Computed values

1. Cu$_2$SiSe$_3$ (Cc): Boltzmann equation in r2SCAN ratio of maximum to minimum directional lattice thermal conductivity at 300 K from the Boltzmann transport equation with the r2SCAN functional 1.17, minimum over directions of the lattice thermal conductivity κ$_l$ at 300 K from r2SCAN Boltzmann transport 3.32 W/(m·K), mean ratio of phonon line width to phonon frequency at 300 K (DFT-BTE, r2SCAN) 3.70 %, κ$_l$,avg (300 K, phonon BTE, r2SCAN) 3.60 W/(m·K)
2. crednerite CuMnO$_2$: HSE06, on the structure from r2SCAN+U high-frequency relative permittivity 5.73